Ga₄Ni₂CoY (R3̄m) by r²SCAN -> magnetic moment per atom 0.00 μ_B/atom